formula  case  functional  remark  IR intensity per cell with the field normal to the surface [km/mol]
SiO₂(101) (α-cristobalite, 4.9 single silanols/nm²)  band of the Si-O stretch of OH bonded to Si (the 3rd highest in wavenumber of 3 such; one mode per cell) at the reacting site after the step O-H* + Si(nPr)(OMe)3 → O-Si(OMe)3* + C3H8, A_cell = 1.6 nm²  rev-vdW-DF2  not checked against measurements; the product may have lower forms  26